Simulation summary

Task: estimate the DFT-r2SCAN result for Mn substituting for Co at the coincidence interface of Si-terminated CoSi2(111) with Ta-terminated WC-type TaN(0001) (one solute atom per 0.86 nm², matched at 7:12 surface cells, rotated by 10.9°, TaN strained by -2.2% and -2.2%) (remark: not checked against measurements; an idealized interface, with no sites tried inside the TaN).
Answer: minimum segregation energy over all sites, relative to a substitutional site in bulk CoSi₂ (negative if bound) -0.82 eV

Q: What does DFT-r2SCAN give for Cl_Si at the coincidence-site-lattice interface between Si-terminated CoSi₂(111) and bcc Ta(110) (occupying the Si lattice site 2.5 Å from the boundary plane, 1.22 nm² of interface per impurity atom, 5:8 surface cell coincidence, in-plane misorientation 24.7°, Ta slab strained by 0.5% and -1.5%) (remark: not checked against measurements; an idealized interface, with no sites tried inside the Ta)?
A: The solute segregation energy, referenced to a substitutional site in bulk CoSi₂ (negative values favour segregation) is 0.22 eV.